{"formula": "amorphous SiO2 with 4.1 OH/nm²", "case": "band of the symmetric N-C stretch of CH3 bonded to N (one mode per cell) at the reacting site before the step O-H* + O-SiMe2(NMe2)* → (O)2SiMe2* + HNMe2 (earlier: SiMe2(NMe2)2 binds at O-H and loses NMe2 as HNMe2), A_cell = 1.5 nm²", "xc": "r²SCAN+rVV10", "remark": "such values missed their lab check in r2SCAN+rVV10; one small patch, and a learned potential made the glass", "harmonic frequency [1/cm]": 965}